Task: estimate the HSEsol result for CuAlSeS (space group Cm).
Answer: mixing enthalpy with respect to P3m1 CuAlSe2 and P3m1 CuAlS2 14.67 meV atom⁻¹